Simulation summary

According to r2SCAN+rVV10, a gain peak (mostly the antisymmetric deformation of CH3 bonded to N; the higher in wavenumber of 2 such) in the infrared difference spectrum (after less before, reacting groups only, field normal to the surface, 20 cm-1 line width) of the step SiMe3(NMe2) → SiMe3* + NMe2* on adsorbate-free α-quartz SiO₂(0001) closed by ≡Si-O-Si≡ bridges (1.4 nm² per periodic cell) (remark: not checked against measurements; the product may have lower forms) has a per-cell gain in infrared absorption intensity, given as that of one equally tall line of 5.2 km/mol.
At the r2SCAN+rVV10 level, a gain peak (mostly the Si-H stretch of SiH bonded to Ge and two Si) in the infrared difference spectrum (after less before, reacting groups only, field normal to the surface, 20 cm-1 line width) of the step SiH3Cl(g) → SiH2Cl* + H* (at the two atoms of one dimer (bare Si and bare Ge)) on clean Si(001)-2×1 (2.4 nm² cell) (remark: not checked against measurements; the product may have lower forms) shows a per-cell gain in infrared absorption intensity, given as that of one equally tall line of 9.3 km/mol.